Simulation summary

[DFT-r2SCAN] Tl3Mg2ZnF9 (No. 164): shortest Mg–F distance = 2.03 angstrom, shortest Zn–F distance = 2.07 angstrom, shortest Tl–F distance = 2.88 angstrom
[DFT-r2SCAN] CaMgGa2Al (No. 119): shortest Ga–Ga distance = 2.47 angstrom, shortest Ga–Al distance = 2.68 angstrom, shortest Mg–Ga distance = 2.68 angstrom, shortest Ca–Ga distance = 3.27 angstrom